Simulation summary

HfO2 with the monoclinic P21/c structure and dual cation substitution by In (3.12%) and Ta (3.12%) (cell and ions relaxed to zero stress, single Hf30InTaO64 SQS cell) was studied in r²SCAN+rVV10, where its average dynamical charge of In, Born (transverse) equals 3.66 e, its average dynamical charge of Hf, Born (transverse) equals 5.14 e, its average dynamical charge of Ta, Born (transverse) equals 6.16 e and its average dynamical charge of O, Born (transverse) equals -2.56 e.

An O atom (bonded to 3 In at 2.05 to 2.15 Å) in non-crystalline In–Ga–Zn oxide with [In]:[Ga]:[Zn] = 4:1:1 (no defects, quench #2) was studied in LAK on r²SCAN geometries (remark: such values missed their lab check; a learned potential made the glass), where its ¹⁷O QCC (C_Q) equals 4.63 MHz.

Li at the Al position (LiAl) in aluminum nitride (q = -2, defect density 1×10²⁰ cm⁻³, without phonon-carrier scattering) was studied in HSE06 (partly with r²SCAN force constants) + T-matrix and Boltzmann transport (remark: the same calculation in r2SCAN missed its lab check on dopants that give free carriers; the defect's scattering is probably a little low), where its lattice thermal conductivity perpendicular to the c axis at 300 K equals 228 W/m·K and its phonon thermal conductivity parallel to the c-axis at T = 300 K equals 206 W/m·K.

CoAl(110) (Al/Co-terminated) with an acac adlayer (1.6 nm² cell, acac: acetylacetonate) was studied in r²SCAN+rVV10//rev-vdW-DF2 (remark: not checked against measurements; the surface itself rearranges; the energy of spin polarization is rev-vdW-DF2's; the slab's lower magnetic state isn't used), where its average formation energy per adsorbate at a coverage of 3.8 nm⁻², relative to gas-phase CH4, H2O and H2 equals 4.81 eV.

An O atom (bonded to 1 Ga and 3 Zn; to 1 Ga and 2 Zn without the defect; 3.22 Å from the defect) at an O vacancy (charge 0; the missing O was bonded to 1 In, 2 Ga and 1 Zn; nearest metals Zn at 1.7 Å, Ga at 1.8 Å, Ga at 1.9 Å, In at 2.5 Å and Zn at 3.7 Å) in amorphous InGaZnO4 of low density (5.24 g/cm³) was studied in r2SCAN (remark: such values missed their lab check; a learned potential made the glass; the sign means little, as η is near 1), where its ¹⁷O QCC (C_Q) equals 1.51 MHz and its EFG tensor asymmetry equals 0.96.

Ti3AlC2 (P63/mmc) was studied in r²SCAN + Boltzmann transport (remark: this method missed its lab check), where its electron mean free path λ along a at 295 K, from the ρλ product and the phonon-limited resistivity equals 12.3 nm, its phonon-limited electron mean free path at 295 K along the c axis, calculated as ρλ divided by the phonon-limited resistivity equals 10.2 nm, its λe along a (current-weighted, T = 295 K) equals 13.3 nm and its current-weighted average electronic mean free path in the c direction at 295 K equals 11.0 nm.

Sr2Cu6P5 (I4/mmm) (r2SCAN structure) was studied in r²SCAN + spin-orbit coupling + Boltzmann transport with a constant mean free path (remark: the same calculation in r2SCAN missed its lab check), where its apparent carrier concentration from the magnitude of the mean Hall coefficient at 295 K equals 0.540 ×10²² cm⁻³ and its ratio of Hall mobility to mean free path (in nm) at 295 K equals 3.74 cm² V⁻¹ s⁻¹.

A recoil event initiated on the oxygen sublattice of aluminium oxide (corundum-type, 190-atom simulation cell at 0 K, primary knock-on atom bonded to 4 Al, launched ~3° off [0001] and 49° off the vector to a bonded neighbour, aimed to miss the O atom 4.3 Å ahead by 0.3 Å) was studied in r²SCAN molecular dynamics, where its greatest distance of the primary recoil atom from its original site for an initial kinetic energy of 11.9 eV equals 1.30 Å, its greatest distance of the primary recoil atom from its original site for an initial kinetic energy of 14.3 eV equals 1.45 Å, its greatest distance of the primary recoil atom from its original site for an initial kinetic energy of 17.2 eV equals 1.63 Å, its greatest distance of the primary recoil atom from its original site for an initial kinetic energy of 20.6 eV equals 1.84 Å, its greatest distance of the primary recoil atom from its original site for an initial kinetic energy of 24.8 eV equals 2.17 Å and its greatest distance of the primary recoil atom from its original site for an initial kinetic energy of 29.7 eV equals 2.69 Å.

the reaction Al(Me-amd)(CH3)2* → Al(CH3)2* + Me-amd* on Ru(10-11) (Me-amd: N,N'-dimethylacetamidinate) was studied in r²SCAN+rVV10//rev-vdW-DF2 (remark: the same calculation in rev-vdW-DF2 missed its lab check), where its activation energy from the adsorbed reactant equals 0.47 eV and its ETS relative to the gas-phase reactant equals -3.15 eV.

the gas-phase dissociative ionization e⁻ + Ir(Me-amd)2 → Ir(Me-amd) + Me-amd⁺ (rearranged) + 2 e⁻ (Me-amd: N,N'-dimethylacetamidinato) was studied in B2GP-PLYP-D3(BJ)//ωB97X-D3(BJ) (remark: not checked against measurements), where its 0 K thermochemical limit for the reaction equals 13.24 eV.

Zr–O bond cleavage in Zr(OH)3-OZr(OH)3 (a cluster model of ZrO2) by H2O2 in aqueous solution with the reagent's O–O bond left intact (3 extra explicit H2O, [etchant] = 1 M, incoming ligand coordinates to the metal first) was studied in LC-ωPBE-D3(BJ)/SMD//B3LYP-D4 (remark: this method missed its lab check; includes the metal's uptake of water; the metal may hold too few waters; forms with a further bridge, which can be much lower, were left out), where its third-intermediate free energy relative to infinitely separated reactants (non-water ligand added to the metal, bond still intact, T = 25 °C) equals -93.1 kJ/mol, its G(TS4) − G(separated reactants) for Zr-O cleavage at 25 °C equals -32.0 kJ/mol and its Gibbs energy ΔG of the post-reactive complex relative to the reactants at infinite separation (25 °C) equals -67.0 kJ/mol.

Within r²SCAN+rVV10//rev-vdW-DF2, the reaction IrCp(CO)2* → IrCp(CO)* + CO* on Ir(111) (remark: this method puts whole depositions too far uphill) is found to have a surface reaction energy ΔE, each adsorbate in its own cell of -0.42 eV.

C at the Si position (CSi) in alpha-quartz silicon dioxide (#154) (charge -1, spin 1/2, about C1 symmetry, nucleus: C with 3 O at 1.33 to 1.36 Å, part of the defect and with the most spin) was studied in PBEsol on HSE06 geometries (remark: this charge is never the stable one), where its ¹³C isotropic hyperfine parameter a_iso equals 374 MHz, its ¹³C anisotropic hyperfine parameter b (A∥ = a + 2b) equals 65.6 MHz and its net spin within the atom's Voronoi cell equals 0.620 electrons.

Within HSE06, L12 scandium trialuminide (#221) (r2SCAN lattice parameters and atomic positions) is found to have a product of bulk resistivity and electron mean free path, ρ₀λ, for constant mean free path of 13.3 ×10⁻¹⁶ Ω m².

the gas-phase reaction GeHF3 → GeF3 + H was studied in PBE0-D3(BJ), where its BDE at 298 K equals 343.8 kJ/mol and its reaction entropy at a temperature of 298 K and a pressure of 1 bar equals 120 J/(mol K).

The Cu-S complex (substitutional Cu and off-center substitutional S on two Al sites) in aluminum (#225) (108-site cell, d_pair = 4.10 Å, site-to-site distance 4.88 Å, 2 host neighbors in common, CN(S–Al) = 3) was studied in r2SCAN (remark: this method missed its lab check on indium's pairs in Cu and Ag; may include binding to the vacancy beside S; may not be converged with the k-mesh), where its pair binding energy (positive when binding is favorable) equals 0.017 eV.

2L HfS2 with antiparallel AbC-AcB stacking order (εxx = εyy = -2%, atomic planes listed from the bottom, A/B/C for anions and a/b/c for cations) was studied in rev-vdW-DF2 (remark: not checked against measurements; sensitive to the choice of valence shells), where its interlayer distance between facing atomic planes equals 3.008 Å.

Within r²SCAN with HSE06 band edges, an interstitial Al atom (Al_i) in boron nitride (#216) (remark: a lower state may be missing; the guest may have taken a host atom's site; not converged with the cell's size; the host's gap may be too narrow) is found to have a trap level Et − Ev (0/-1) of 4.87 eV and a trap depth Ec − Et (0/-1) of 0.92 eV.

an isolated neutral C–Hf atom pair (interaction energy as a fraction of the bare internuclear repulsion, lowest state identified) was studied in scalar-relativistic r²SCAN (remark: not checked against measurements; lacks spin-orbit coupling, which matters here), where its screening function at r = 0.8 Å equals 0.0154, its screening function at r = 0.9 Å equals 0.00992, its screening function at r = 1 Å equals 0.00629, its screening function at r = 1.1 Å equals 0.00379, its screening function at r = 1.2 Å equals 0.00209 and its screening function at r = 1.3 Å equals 0.000897.

one Ni atom on free-standing pristine monolayer 1H-MoS2, at 4% biaxial tension (at the transition state for passing through) was studied in r²SCAN+rVV10, where its energy cost of deforming the sheet equals 2.36 eV.

A surface Ru atom (bonded to 6 Al and 4 Ru, and to C of the adsorbate; 0.1 Å above the adsorbate-free surface's top heavy atom) beside intact adsorbed Mo(CO)6 on pristine RuAl (110) facet (1.00 nm⁻² coverage) was studied in r²SCAN on r²SCAN+rVV10 geometries (remark: at best metastable, as a reacted form is lower), where its atoms-in-molecules (AIM) charge on Ru in the ground state equals -1.35 e and its Bader charge on core-ionised Ru, counting the hole's positive charge equals -1.29 e.

the gas-phase reaction NbCl4(OMe) → NbCl4 + OMe was studied in r²SCAN-D4//PBE0-D3(BJ) (remark: not checked against measurements), where its BDE at 298 K equals 320.4 kJ/mol.

Within PBEsol ΔSCF on r²SCAN+rVV10 geometries, an O atom (in C4H10AlO; bonded to C and Al, and to Rh of the surface) of reacted AlMe2(OiPr) (split into C4H10AlO (on Rh) and CH3 (on Rh)) on bare Rh(111) (coverage 1.01 per nm²) (remark: not checked against measurements; other products may be lower) is found to have a core-level O 1s binding-energy shift (relative to O bonded to C and Al in gaseous AlMe2(OiPr), after adding the adsorbate-free surface's work function) of -0.57 eV.

the gas-phase dissociative ionization e⁻ + SiHBr2 → SiBr2 + H⁺ + 2 e⁻ was studied in PBE0-D3(BJ)//ωB97X-D3(BJ) (remark: not checked against measurements), where its 0 K thermochemical limit for the reaction equals 15.72 eV.

Within r2SCAN, interstitial C next to interstitial F in diamond cubic Si (Fd-3m) (charge 0, Cs symmetry, atom: the defect's C, with 3 Si as neighbours) is found to have an on-site IFC along the stiffest principal axis (rest of the lattice fixed) of 28.9 eV/Å², a self-force constant along the middle principal axis with the rest of the lattice frozen of 25.0 eV/Å² and a smallest eigenvalue of the on-site force-constant matrix with all other atoms held fixed of 4.63 eV/Å².

An unsupported 1.77-nm-thick nanosheet with (001) faces, made of niobium arsenide (#109) (12 atomic layers thick, inequivalent surfaces, Nb-terminated top covered by an ordered oxygen overlayer at 8.3 atoms nm⁻², T = 300 K, current ∥ the more conductive in-plane ⟨100⟩ axis) was studied in PBEsol on rescaled r²SCAN geometries (remark: not checked against measurements), where its Sharvin conductance per width GSh/W at a Fermi-level offset of -0.2 eV equals 7.39 G₀/nm, its Sharvin conductance per width GSh/W at a Fermi-level offset of -0.1 eV equals 6.99 G₀/nm, its Sharvin conductance per width GSh/W at a Fermi-level offset of +0.1 eV equals 5.22 G₀/nm and its Sharvin conductance per width GSh/W at a Fermi-level offset of +0.2 eV equals 5.49 G₀/nm.

H abstraction from SiHN(C(CH3)(NCH3))(CH3)* by the Si-terminated RhSi(011) surface (MnP-type, b < a < c) to give SiN(C(CH3)(NCH3))(CH3)* and H* was studied in RPBE//rev-vdW-DF2, where its activation energy from the adsorbed reactant equals 0.21 eV.

Within r²SCAN+rVV10, wurtzite AlN with In on 12.5% of the cation sites and Y on 12.5% of the cation sites (stress-free, one quasi-random Al36In6Y6N48 cell) is found to have an ECN(Al) of 4.0, a mean bond length of aluminum atoms of 1.909 Å, an ECN(Y) of 4.0, a mean bond length of yttrium atoms of 2.204 Å, an ECN(In) of 4.0 and a mean bond length of indium atoms of 2.139 Å.

Within ωB97M-V//ωB97X-D3(BJ), the Mo⁺ + PH3 + 2e⁻ product channel in the electron ionization of gas-phase Mo(PH3) (remark: not checked against measurements; a species has a lower, rearranged form) is found to have a 0 K thermochemical limit for the reaction of 7.04 eV.

Within HSE06 ΔSCF on r²SCAN geometries, a Ga atom (with a share of the trapped electrons; neighbours O at 1.86, 1.88 and 1.92 Å; nearest metal Ga at 2.41 Å; 4.73 Å from the defect) at interstitial H (charge -1; as a hydroxyl; nearest metals Ga at 2.4 Å, Ga at 2.5 Å, Ga at 2.5 Å, Ga at 2.6 Å and Ga at 2.9 Å) in amorphous Ga2O3 (remark: not checked against measurements; a learned potential made the glass; metals trap two of the electrons, and in HSE06 such forms are almost never as stable as charge +1; without the cell's charged background, about 0.2 eV higher per unit of positive charge) is found to have a Ga 2p core-level binding energy shift relative to the Ga average in the defect-free film of -0.31 eV.

Within rev-vdW-DF2, P_Si in TiSi2(111) (C54 phase, Si termination, depth 3.1 Å) (shortest axis a, longest axis c) (remark: this method missed its lab check on pure metals; the clean surface is partly reconstructed) is found to have a substitution energy of P for Si (P referenced to gas-phase PH3 minus 3/2 H2, Si to solid Si) of -0.62 eV and a segregation energy E_seg with respect to the same type of site at a depth of 4.4 Å (negative if this site is favoured) of 0.03 eV.

The etch step *NH2 + *NH → *N + NH3(g) (NH3 forming from NH2 and a neighbouring NH; once the site has reacted with 3 HCl) on clean TiN(100) slab (1.16 nm² surface cell) was studied in rev-vdW-DF2//r²SCAN+rVV10 (remark: not checked against measurements; a higher saddle may lie on the way; its electronic state is in doubt; the initial surface may have a lower form; the saddle covers only a later part of the step), where its activation barrier relative to the initial state equals 0.19 eV and its max_(i<j) (Ej − Ei) along the reaction path, including desorption equals 1.24 eV.